Calculated properties

[DFT (PBE)] GaCu2InO4 [P2/m, #10] (remark: without LO-TO splitting): top zone-centre optical mode = 648 cm⁻¹
[DFT (PBEsol)] TaNbCo6 [P-6m2, #187], (0001) in-plane biaxial strain of +2.4%, no out-of-plane cell relaxation: mean NN distance = 2.501 Å, shortest Nb nearest-neighbour distance = 2.598 Å, longest Nb–X distance (X = first-shell neighbor) = 2.617 Å